First-principles data

At the GGA-PBEsol level, Ca2LaInS4 [P2/m] shows an enthalpy of formation of -1.74 eV atom⁻¹.
According to SevenNet-0+D3(BJ) (machine-learned potential), Cl6 La1 Na3 [#148] has a lowest zone-center optical phonon frequency (negative if imaginary) of 70.57 cm⁻¹.
According to SG4, a neutral Ge-on-Sn antisite (site 5 of 5) in Sn5Ge9 [Cm] (42-atom cell, Ge-rich) (remark: doubtful: it includes the strain energy of another functional's geometry) has a formation energy E$_{f}$ of 0.14 eV.
According to GGA-PBEsol, the (010) face of As1 Ga1 In4 P4 [#44] (d$_{slab}$ = 6.2 Å) has a surface formation energy of 0.72 J/m².
At the HSE level, a substitutional germanium impurity at the silicon site (Ge$_{Si}$) (8-fold site) in Ni4 Si4 V3 [#71] (substitution level 1/12) (remark: doubtful) shows a net spin magnetic moment per cell of 15.88 Bohr magnetons.
At the r²SCAN+D3(BJ)-ATM level, a substitutional germanium impurity at the gallium site (Ge$_{Ga}$) in Ga2 In1 Mg9 [#123] (substitution level 1/8) shows a substitution energy of 0.00 eV.
At the GGA-PBEsol level, a substitutional palladium impurity at the gallium site (Pd$_{Ga}$) in α-gallia (substitution level 1/16) shows a net spin magnetic moment per cell of 1 Bohr magnetons and a maximum local spin moment of 0.540 Bohr magnetons.
At the r²SCAN level, the (010) surface of TaNbMo2 [Cmm2] (9.2 Å film) shows a calculated band gap of 0.00 eV.
At the PET-MAD-S 1.6 (machine-learned potential) level, a neutral gallium-site vacancy (V$_{Ga}$) in As1 Ga1 Ra1 [#156] (pure-element reservoirs, 27-atom supercell) shows a formation energy E$_{f}$ of -0.18 eV.
At the HSE level, Re substituting for W (next to 8 V and 6 W) in TaV2W3 [P4/mmm] (1 in 12) shows a density of electronic states g(E) within roughly 0.4 eV on either side of the Fermi level of 0.634 states/eV per atom.
According to GGA-PBEsol, CaTi2In2Ga2 [Imm2] has a density of electronic states g(E) within roughly 0.4 eV on either side of the Fermi level of 0.778 states/eV per atom, a modulus of rigidity (Hill average) of 47.23 GPa, a modulus of elasticity (Hill average) of 118.8 GPa, a highest Γ-point phonon frequency of the simulation cell of 256.5 cm⁻¹, an excess enthalpy over a mechanical mixture of I4/mmm CaTi$_{2}$Ga$_{4}$ and I4/mmm CaTi$_{2}$In$_{4}$ of 31.92 meV/atom and a ν$_{H}$ of 0.258.
According to MACE-MPA-0 (machine-learned potential), Au5 Cu6 Ni1 [#65] has a mean atomic volume of 14.5 Å3/atom.
At the HSE level, a substitutional zinc impurity at the iridium site (Zn$_{Ir}$) in Cu3Au-type NbIr$_{3}$ (substitution level 1/24) (remark: doubtful: it includes the strain energy of another functional's geometry) shows a substitution energy of 1.27 eV.
At the HSE level, Ba4 Ca3 Sr2 [#12] (remark: doubtful: it includes the strain energy of another functional's geometry) shows an enthalpy of formation of 0.03 eV atom⁻¹.
At the r²SCAN level, a neutral calcium-on-magnesium antisite defect (Ca$_{Mg}$) (14-fold site) in Al4 Ca1 Mg8 [#12] (26 atoms per supercell) shows a density of electronic states g(E) within roughly 0.4 eV on either side of the Fermi level of 0.387 states/eV per atom.
At the r²SCAN level, a substitutional tungsten impurity at the molybdenum site (W$_{Mo}$) (next to 3 C and 3 N) in C2 Mo3 N2 Ru1 [#164] (substitution level 1/12) shows a length of lattice vector a of 2.894 Å, a lattice constant c of 11.18 Å, a mean dopant-site bond length (CN = 6) of 2.143 Å and a ΔV/V (per-atom volumes) of 0.129 %.